Within HSE06, a (010) slab of CuBSeS (Cc, no. 9) (top layer S, then B, from the bulk band edges) is found to have an electron affinity of 3.16 eV.